DFT results

Q: What does DD-RSH-CAM with spin-orbit coupling give for Ba5Ta4O15 (P-3m1)?
A: The calculated Eg is 5.55 eV.
As measured, it has a band gap of 3.9 eV (layered perovskite type, powder).